formula; space group; theory; volume [Å³/atom]
triclinic C₂₆H₂₀Eu₂N₄O₁₈; P1̄, triclinic; r2SCAN+rVV10; 10.1
rhombohedral FeCu₆Zn₁₂ intermetallic; R3̄, rhombohedral; r2SCAN; 13.2